First-principles data

formula & system & method & remark & result \\
\hline
crystalline SiGe (F-43m) containing 6.25 Zn_Ge impurities per hundred Ge sites (1.5×10²¹ cm⁻³) & ordered alloy, periodic array of neutral dopants, at the undoped r2SCAN lattice, no spin-orbit coupling & LAK on r2SCAN geometries & not checked against measurements & hole Fermi energy (E$_{v}$ − E$_{F}$) with the acceptors replaced by host atoms and their holes compensated by jellium 0.655 eV \\
GaP (F-43m) with Cd on 6.25% of the Ga sites (1.5×10²¹ cm⁻³) & periodic array of neutral dopants, at the undoped r2SCAN lattice, no spin-orbit coupling & TASK on r2SCAN geometries & not checked against measurements & hole Fermi energy (E$_{v}$ − E$_{F}$) with the acceptors replaced by host atoms and their holes compensated by jellium 0.353 eV \\
Mg-doped GaAlAs$_{2}$ (P-4m2, 3.12% of Ga sites substituted, 3.4×10²⁰ cm⁻³) & ordered alloy, periodic array of neutral dopants, at the undoped r2SCAN lattice, no spin-orbit coupling & LAK on r2SCAN geometries & not checked against measurements & hole Fermi energy (E$_{v}$ − E$_{F}$) with the acceptors replaced by host atoms and their holes compensated by jellium 0.120 eV \\
Ga-site-doped GaSb (F-43m) with 5.5×10²⁰ Cd atoms per cm³ (3.12% of that sublattice) & periodic array of neutral dopants, at the undoped r2SCAN+rVV10 lattice, no spin-orbit coupling & TASK on r2SCAN geometries & not checked against measurements & hole Fermi energy measured down from the top of the valence band 0.260 eV; CBM position above E$_{F}$ 1.125 eV \\
AlSb (F-43m) with Be on 1.56% of the Al sites (2.7×10²⁰ cm⁻³) & periodic array of neutral dopants, at the undoped r2SCAN+rVV10 lattice, no spin-orbit coupling & LAK on r2SCAN geometries & not checked against measurements & hole Fermi energy (E$_{v}$ − E$_{F}$) with the acceptors replaced by host atoms and their holes compensated by jellium 0.115 eV \\
AlAs (F-43m) with Ge on 3.12% of the As sites (6.8×10²⁰ cm⁻³) & periodic array of neutral dopants, at the undoped r2SCAN lattice, no spin-orbit coupling & DFT (r2SCAN) & not checked against measurements & energy of the VBM above the Fermi level for the undoped host at the same hole concentration, assuming rigid bands 0.144 eV; Fermi-level DOS of the undoped crystal in the rigid-band approximation (RBA) at the same hole density p 7e+21 per eV per cm³ \\
crystalline SiGe (F-43m) containing 6.25 Mg_Ge impurities per hundred Ge sites (1.5×10²¹ cm⁻³) & ordered alloy, periodic array of neutral dopants, at the undoped r2SCAN lattice, no spin-orbit coupling & TASK on r2SCAN geometries & not checked against measurements & hole Fermi energy (E$_{v}$ − E$_{F}$) with the acceptors replaced by host atoms and their holes compensated by jellium 0.739 eV \\
crystalline germanium (Fd-3m) doped to 1.4×10²¹ cm⁻³ with substitutional magnesium (3.12 atomic percent) & periodic array of neutral dopants, at the undoped r2SCAN lattice, no spin-orbit coupling, conduction band edge taken at L & HSE06 on r2SCAN geometries & not checked against measurements & energy of the VBM above the Fermi level for the undoped host at the same hole concentration, assuming rigid bands 0.726 eV; Fermi-level DOS of the undoped crystal in the rigid-band approximation (RBA) at the same hole density p 6.8e+21 per eV per cm³ \\
GaAlAs2 (P-4m2) with Zn on 12.5% of the Ga sites (1.4×10²¹ cm⁻³) & ordered alloy, periodic array of neutral dopants, at the undoped r2SCAN lattice, no spin-orbit coupling & TASK on r2SCAN geometries & not checked against measurements & hole Fermi energy measured down from the top of the valence band 0.269 eV; CBM position above E$_{F}$ 2.299 eV \\
In-site-doped InP (F-43m) with 6.1×10²⁰ Hg atoms per cm³ (3.12% of that sublattice) & periodic array of neutral dopants, at the undoped r2SCAN+rVV10 lattice, no spin-orbit coupling & DFT (r2SCAN) & not checked against measurements & hole Fermi energy (E$_{v}$ − E$_{F}$) with the acceptors replaced by host atoms and their holes compensated by jellium 0.175 eV \\
2H-WS2 (P63/mmc) with V on 3.12% of the W sites (5.7×10²⁰ cm⁻³) & bulk layered crystal, periodic array of neutral dopants, at the undoped r2SCAN+rVV10 lattice, no spin-orbit coupling & r2SCAN on r2SCAN+rVV10 geometries & not checked against measurements & energy of the VBM above the Fermi level for the undoped host at the same hole concentration, assuming rigid bands 0.357 eV; Fermi-level DOS of the undoped crystal in the rigid-band approximation (RBA) at the same hole density p 2.6e+21 per eV per cm³ \\
Si-site-doped SiGe (F-43m) with 7.3×10²⁰ Zn atoms per cm³ (3.12% of that sublattice) & ordered alloy, periodic array of neutral dopants, at the undoped r2SCAN lattice, no spin-orbit coupling & LAK on r2SCAN geometries & not checked against measurements & energy of the VBM above the Fermi level for the undoped host at the same hole concentration, assuming rigid bands 0.442 eV; Fermi-level DOS of the undoped crystal in the rigid-band approximation (RBA) at the same hole density p 5.6e+21 per eV per cm³ \\